First-principles data

At the PET-OMat-S (machine-learned potential) level, MoRu2Ni2 (space group #107) shows a lowest optical phonon at the zone centre (negative if imaginary) of 109.9 cm⁻¹.